Computed values

formula  space group  experiment  theory  remark  formation energy per atom [eV atom⁻¹]
SC16 GaAs  -  GaAs (F-43m): formation enthalpy = -17 kcal/mol (298 K)  DFT (r2SCAN)  -  -0.3
Rb3Mn2Br7  I4/mmm  -  hybrid DFT (HSE06)  not the ground state  -1.7
Ruddlesden-Popper Cd2Rb3Cl7  -  -  r2SCAN+D4  -  -1.9
MoUB4  Cmmm, No. 65  -  DFT (LDA)  doubtful  -0.5
GaIn2AlP3Sb  Pm, No. 6  -  DFT (LDA)  -  -0.3
Ni2RuY3  P4/mmm, No. 123  -  DFT (r2SCAN)  -  -0.4
SrReF6  Fm-3m  -  r2SCAN+rVV10  doubtful: it includes the strain energy of another functional's geometry  -3.0
Sc2SbBi  Pbcm, No. 57  -  PET-OMat-S (machine-learned potential)  -  -0.8
Sn6CuAu3Pd2  C2/m, No. 12  -  r2SCAN+SOC  doubtful: it includes the strain energy of another functional's geometry  -0.2
Y2NO  R-3m  -  DFT-PBEsol  -  -2.5
NiRuMo  P21/m, No. 11  -  DFT (r2SCAN)  -  0.0
Zr3N  P-31c  -  DFT (LDA)  doubtful: it includes the strain energy of another functional's geometry  -1.1
SnAuCu6  P-6m2, No. 187  -  hybrid DFT (HSE06)  -  -0.1
Hf3Nb3SnSi  R-3  -  DFT (r2SCAN)  -  -0.3
V2In  I4/mmm  -  hybrid DFT (HSE06)  doubtful: it includes the strain energy of another functional's geometry  0.0
Cd2CaCs2S4  C2/m, No. 12  -  DFT-PBEsol  -  -1.2